Computed values

Si(111) with an on-top Cl monolayer (one per top Si) in which F replaces Cl at an areal density of 2.6 nm⁻², recoil ejection of SiF from the surface, kick along the outward normal to the group SiF as a whole, which has 3 Si-Si bonds to the surface and whose Si lies 2.06 Å below the highest atom, 1.15 nm² cell at 0 K by r2SCAN molecular dynamics (remark: this method missed its lab check on differences between elements' cohesive energies; the threshold for a recoil of one of its atoms alone could be quite different) => recoil energy threshold 7.38 eV, threshold recoil energy divided by the unrelaxed removal energy 1.19
amorphous SiO2 with 4.1 Si-CH3 per nm², recoil ejection of Si from the surface, kick along the outward normal to the Si atom, which has 4 Si-O bonds to the surface and lies 5.60 Å below the highest atom, 1.45 nm² cell at 0 K by r2SCAN molecular dynamics (remark: not checked against measurements; it probably has to squeeze past another atom; a learned potential made the glass) => recoil energy threshold 27.5 eV, threshold recoil energy divided by the unrelaxed removal energy 1.29
reconstructed variant of F-bearing amorphous HfO2, recoil ejection of O from the surface, kick along the outward normal to the O atom, which has 3 O-Hf bonds to the surface and lies 3.15 Å below the highest atom, 1.19 nm² cell at 0 K by r2SCAN molecular dynamics (remark: not checked against measurements; a learned potential made the glass) => recoil energy threshold 10.5 eV, threshold recoil energy divided by the unrelaxed removal energy 1.09
H-terminated Si0.5Ge0.5(100)-(2×1), one H per dimer atom, with added O at 3.3 nm⁻², recoil ejection of SiO from the surface, kick along the outward normal to the group SiO as a whole with ligands that it shared with its neighbours, which has 3 Si-Ge and 1 O-Si bonds to the surface and whose Si lies 3.54 Å below the highest atom, 1.22 nm² cell at 0 K by r2SCAN molecular dynamics (remark: not checked against measurements; it probably has to squeeze past another atom; the threshold for a recoil of one of its atoms alone could be quite different) => recoil energy threshold 14.4 eV, threshold recoil energy divided by the unrelaxed removal energy 1.86